Computed values

According to PBE0@PBE, MgTe (Fm-3m) has a calculated Eg of 1.70 eV. As measured, MgTe (zincblende, F-43m) has a band gap of 3.4 eV (direct, low temperature).
According to PBEsol, MgHgSe₁₀ (C2/m) has an electronic density of states near the Fermi level (within about 0.4 eV) of 0.229 states/eV per atom.